{"compound": "Au3Sr", "space_group": "#166", "method": "PET-OMat-S (machine-learned potential)", "atomic volume [Å³/atom]": 24.7}
{"compound": "ordered In0.8Al0.2N", "space_group": "#160", "system": "O_N center (site 5 of 5), substitution level 1/15", "method": "r2SCAN+rVV10", "remark": "doubtful: it includes the strain energy of another functional's geometry", "substitutional energy [eV]": -2.28}
{"compound": "HgCd2Te3", "system": "thin (010)-oriented layer, ≈14-Å-thick layer, film plane {110} in the underlying cubic frame, outermost Te exchanged for Se", "method": "r2SCAN", "CBM depth below vacuum [eV]": 4.40}
{"compound": "ordered Fr2KI0.5Cl2.5", "space_group": "#164", "method": "r2SCAN", "single-crystal elastic constant C33 [GPa]": 20.12, "single-crystal elastic constant C44 [GPa]": 11.00, "formation energy referenced to the P-3m1 phases of Fr2KI3 and Fr2KCl3 [meV per atom]": 3.668, "ν (Hill average)": 0.308, "polycrystalline longitudinal elastic wave velocity v_l [km/s]": 2.331, "transverse wave speed c_T in a polycrystalline solid [km/s]": 1.227}
{"compound": "Mg3BN3", "space_group": "P63/m", "system": "neutral B-on-N antisite, 28-atom cell, from the pure elements", "method": "HSE06", "formation energy [eV]": 5.71}
{"compound": "4H-GaSe", "system": "2D sheet, 3L", "method": "HSE06@PBE", "CBM depth below vacuum [eV]": 3.58, "observed": "GaSe (phase not stated): electron affinity 3.35 eV"}
{"compound": "CsCaMnCl6", "space_group": "C2", "system": "(100) surface, 13.8 Å film", "method": "r2SCAN+rVV10", "remark": "doubtful: it includes the strain energy of another functional's geometry", "surface formation energy [J m-2]": 0.23}
{"compound": "CuMo4Nb5", "space_group": "#123", "system": "(101) surface plane, thickness t = 9.4 Å", "method": "PBEsol", "WF [eV]": 3.74}
{"compound": "Ga3Ti10As3", "space_group": "#189", "system": "Ti-site vanadium (next to 2 As, 3 Ga and 10 Ti), substitution level 1/20", "method": "r2SCAN", "lattice parameter a [Å]": 7.545, "c lattice constant [Å]": 5.184, "average distance from the impurity site to the 15 nearest atoms [Å]": 3.013, "change in cell volume per atom [%]": -0.382}
{"compound": "La4Ir2Rh", "space_group": "C2/m", "system": "(001) surface, 12.6 Å film", "method": "r2SCAN", "WF [eV]": 2.72}
{"compound": "ZrPdSn", "space_group": "Pnma", "system": "(010) surface, 9.0 Å film", "method": "vdW-DF2", "remark": "doubtful: it includes the strain energy of another functional's geometry", "surface formation energy [J m-2]": 0.87}
{"compound": "ordered Si0.5Sn0.5", "space_group": "#69", "system": "neutral H_i center, periodic cell with 32 atoms", "method": "r2SCAN", "largest displacement magnitude among host-lattice atoms [Å]": 0.913}